Calculated properties

When GeTiO₃ (Amm2, orthorhombic) is calculated with r2SCAN (remark: doubtful), the m_e* is 1.21 m₀.
When Ni₂Rh₂Al₅Si₃ (Fmm2, orthorhombic) is calculated with PET-OMat-S (machine-learned potential), the isotropic shear modulus μ (Hill approximation) is 37.89 GPa, the Hill-averaged Young's modulus is 103.5 GPa, the Poisson's ratio (Voigt–Reuss–Hill average) is 0.366, the isotropic aggregate V_P is 6.023 km s⁻¹, the v_t (polycrystal) is 2.770 km s⁻¹ and the Θ_D (elastic) is 375.1 K.